Simulation summary

[r2SCAN ΔSCF on r2SCAN+rVV10 geometries] hydroxylated monoclinic HfO2(001), with 7.6 bridging OH per nm², surface O atom (bonded to 2 Hf, and to B of the adsorbate; 0.2 Å below the adsorbate-free surface's top heavy atom) beside reacted B2H6 (rearranged), coverage 0.95 per nm² (remark: its lab check passed, but had no case like this; other products may be lower): E_B(O 1s) (adsorbate-free surface E_vac = 0, calibrated to one experimental line) = 536.13 eV, O 1s relative binding energy (substrate line set to zero) = 0.83 eV, initial-state component of the O 1s binding energy shift with respect to the substrate line = 0.22 eV, O 1s core-level shift from the substrate line (final-state part only) = 0.61 eV
[HSE06 ΔSCF on r2SCAN+rVV10 geometries] hydroxylated wurtzite ZnO(0001), with 5.6 bridging OH per nm², surface O atom (bonded to H and 2 Zn; accepting an H bond from O; 0.2 Å above the adsorbate-free surface's top heavy atom) beside the adsorbed product of the step O-H* + InMe2(dmp) → O-InMe(dmp)* + CH4 (dmp = 3-dimethylaminopropyl), coverage 0.92 per nm² (remark: its lab check passed, but had no case like this; the slab has an unscreened polarization field; the slab's own field lowers the top's lines by roughly 0.2 eV against the substrate's; the product may have lower forms): E_B(O 1s) (adsorbate-free surface E_vac = 0, calibrated to one experimental line) = 534.39 eV, O 1s relative binding energy (substrate line set to zero) = 1.28 eV
[r2SCAN ΔSCF on r2SCAN+rVV10 geometries] (101)-oriented α-cristobalite SiO2 with a single-silanol surface concentration of 4.9 × 10¹⁴ cm⁻², surface O atom (bonded to H and Si, and to Sc of the adsorbate; 0.2 Å above the adsorbate-free surface's top heavy atom) beside intact adsorbed Sc(MeCp)3, adsorbed at an areal density of 0.61/nm² (remark: its lab check passed, but had no case like this; partly dissociated, with a bond stretched by over 18%): E_B(O 1s) (adsorbate-free surface E_vac = 0, calibrated to one experimental line) = 538.83 eV, O 1s relative binding energy (substrate line set to zero) = 0.86 eV, initial-state component of the O 1s binding energy shift with respect to the substrate line = 0.86 eV, O 1s core-level shift from the substrate line (final-state part only) = 0.00 eV
[HSE06 ΔSCF on r2SCAN+rVV10 geometries] clean a-Al2O3 slab, surface O atom (bonded to H and 2 Al; donating an H bond to O; level with the adsorbate-free surface's top heavy atom) beside reacted acetic acid (split into C2H3O2 (on Al) and H (on O)), adsorbed at an areal density of 0.90/nm² (remark: one small patch, and a learned potential made the glass; other products may be lower): E_B(O 1s) (adsorbate-free surface E_vac = 0, calibrated to one experimental line) = 537.82 eV, O 1s relative binding energy (substrate line set to zero) = 0.99 eV